Computed values

| Crystal | System | Theory | Remark | BE(Rh 3d5/2) relative to the Fermi edge with single-line experimental calibration [eV] | ΔBE(Rh 3d5/2) vs. the substrate peak [eV] | ΔBE_initial(Rh 3d5/2) vs. substrate peak [eV] | Final-state contribution to the Rh 3d5/2 core-level shift relative to the substrate peak [eV] |
|---|---|---|---|---|---|---|---|
| uncovered (111) face of rhodium | surface Rh atom (bonded to 9 Rh, and to Si of the adsorbate; 0.1 Å above the adsorbate-free surface's top heavy atom) beside intact adsorbed SiH2, surface coverage 1.01 nm⁻² | r²SCAN ΔSCF on r²SCAN+rVV10 geometries | its lab check passed, but had no case like this; partly dissociated, with a bond stretched by over 18%; at best metastable, as a reacted form is lower | 306.99 | -0.23 | -0.42 | 0.19 |